First-principles data

formula  case  functional  remark  result
decomposition of surface-bound MoO2F2 to surface-bound MoOF2 and O on Mo(110) with 10.7 coadsorbed NH per nm²  periodic surface cell of 1.12 square nanometres  harmonic transition-state theory on optB88-vdW//rev-vdW-DF2  the same calculation in rev-vdW-DF2 missed its lab check on clean surfaces' barriers; the layer rearranges into a higher form than its reference, and a lower one may exist; the barrier may be too high, as the path starts above the reactants' lowest state; the saddle has no imaginary mode on a rigid slab; the saddle is mainly another motion than the bond's breaking; may be too fast, as any rise to the separated fragments isn't counted  log10 of the forward rate coefficient in s⁻¹ at 200 °C 4.5; log10 of the forward rate coefficient in s⁻¹ at 300 °C 5.9; log10 of the forward rate coefficient in s⁻¹ at 400 °C 6.9
reaction Ru(dmpd)2* + O* → Ru(dmpd)* + CH3C(CH2)CHC(CH3)CH2O* on Ru(10-11)  dmpd: 2,4-dimethylpentadienyl  harmonic transition-state theory on optB88-vdW//rev-vdW-DF2  the same calculation in rev-vdW-DF2 missed its lab check on barriers; the path may rise further; a lower path, on which other bonds change too, may exist; only an estimate, as no saddle converged  log10(k_f/s⁻¹) at 200 °C, per site at unit coverages 6.4; log10(k_f/s⁻¹) at 300 °C, per site at unit coverages 7.5; log10(k_f/s⁻¹) at 400 °C, per site at unit coverages 8.3; log10(k_rev/s⁻¹) at 300 °C, per site at unit coverages -14.0
the reaction CO* → C* + O* on Al/Cu-terminated θ-CuAl2(101)  -  harmonic transition-state theory on RPBE//rev-vdW-DF2  -  log10 of the forward rate coefficient in s⁻¹ at 200 °C 5.5; log10 of the forward rate coefficient in s⁻¹ at 300 °C 6.8; log10 of the forward rate coefficient in s⁻¹ at 400 °C 7.6; log10 of the reactive sticking probability at 300 °C -9.5
the reaction AlH3(N(CH3)3)* → AlH3* + N(CH3)3* on Ir(111) precovered with 1.9 hfac per nm²  1.61 nm² cell, hfac: hexafluoroacetylacetonate  harmonic transition-state theory on rev-vdW-DF2  this method missed its lab check on clean surfaces' barriers; it may split as it lands; the barrier may be too high, as the path starts above the reactants' lowest state; only an estimate, as no saddle converged; may be too fast, as any rise to the separated fragments isn't counted; further bonds break past the saddle  log10 of the forward rate coefficient in s⁻¹ at 200 °C -11.5; log10 of the forward rate coefficient in s⁻¹ at 300 °C -7.2; log10 of the forward rate coefficient in s⁻¹ at 400 °C -4.1
the reaction SiHCl3* → SiCl3* + H* on Si-terminated tetragonal MoSi2(112) precovered with 8.1 CO per nm²  1.24 nm² cell  harmonic transition-state theory on RPBE//rev-vdW-DF2  the surface itself rearranges; the layer rearranges into a lower form than its reference; an adsorbed state may be short-lived; the layer has a lower arrangement that the search missed; counts from the reactant's rearranged layer; the top may be too high, as its layer is in a higher form than the reactant's; may include a further rebuilding of the surface; only an estimate, as no saddle converged; may be too fast, as any rise to the separated fragments isn't counted; the reactant is unbound in this method, so this means little  log10 of the forward rate coefficient in s⁻¹ at 200 °C 4.2; log10 of the forward rate coefficient in s⁻¹ at 300 °C 5.5; log10 of the forward rate coefficient in s⁻¹ at 400 °C 6.5
dissociation of adsorbed CH3CH2I into adsorbed CH2CH2I and H on F-precovered Rh(111) (9.9 F atoms per nm²)  periodic surface cell of 1.01 square nanometres  harmonic transition-state theory on r2SCAN+rVV10//rev-vdW-DF2  the same calculation in rev-vdW-DF2 missed its lab check on clean surfaces' barriers; the barrier may be too high, as the path starts above the reactants' lowest state; the slab's lower magnetic state isn't used  log10 of the forward rate coefficient in s⁻¹ at 200 °C 2.5; log10 of the forward rate coefficient in s⁻¹ at 300 °C 4.1; log10 of the forward rate coefficient in s⁻¹ at 400 °C 5.2; log10(k_rev/s⁻¹) at 300 °C, per site at unit coverages 9.8
HF* + * → F* + H* on Co/Si-terminated CoSi2(110), with * a surface site  -  harmonic transition-state theory on optB88-vdW//rev-vdW-DF2  the same calculation in rev-vdW-DF2 missed its lab check on barriers  log10 of the forward rate coefficient in s⁻¹ at 200 °C 8.5; log10 of the forward rate coefficient in s⁻¹ at 300 °C 9.0; log10 of the forward rate coefficient in s⁻¹ at 400 °C 9.3; log10(k_rev/s⁻¹) at 300 °C, per site at unit coverages -0.9; log10 of the reactive sticking probability at 300 °C -2.9
ring opening of adsorbed cyclo[C(CC)CCCHCH] to adsorbed CHCHC(CC)CC on the mixed Al/Ru-terminated RuAl(110) surface  -  harmonic transition-state theory on rev-vdW-DF2  this method missed its lab check on barriers  log10 of the forward rate coefficient in s⁻¹ at 200 °C -1.4; log10 of the forward rate coefficient in s⁻¹ at 300 °C 1.2; log10 of the forward rate coefficient in s⁻¹ at 400 °C 3.0; log₁₀ of the backward rate constant k_b (s⁻¹) at 300 °C 6.7
decomposition of chemisorbed or physisorbed HfH(NH2) to surface-bound Hf(NH2) and H on Hf/N-terminated HfN(100)  -  harmonic transition-state theory on r2SCAN+rVV10//rev-vdW-DF2  the same calculation in rev-vdW-DF2 missed its lab check on barriers  log10 of the forward rate coefficient in s⁻¹ at 200 °C 0.3; log10 of the forward rate coefficient in s⁻¹ at 300 °C 2.6; log10 of the forward rate coefficient in s⁻¹ at 400 °C 4.2; log10(k_rev/s⁻¹) at 300 °C, per site at unit coverages 9.5
elementary step Al(N(CH3)2)3* → Al(N(CH3)2)2* + N(CH3)2* on a PF3-precovered (3.7 nm⁻²) Al/Ni-terminated NiAl(110) slab  periodic surface cell of 1.64 square nanometres  harmonic transition-state theory on rev-vdW-DF2  this method missed its lab check on clean surfaces' barriers; the layer rearranges into a higher form than its reference, and a lower one may exist; may be too fast, as any rise to the separated fragments isn't counted  log10 of the forward rate coefficient in s⁻¹ at 200 °C 3.9; log10 of the forward rate coefficient in s⁻¹ at 300 °C 5.5; log10 of the forward rate coefficient in s⁻¹ at 400 °C 6.6